Calculated properties

Q: What does DFT-HSE06 give for orthorhombic AlIrS (Pmn21) (constrained to the IrGaS lattice)?
A: The calculated VBM–CBM gap is 1.2 eV.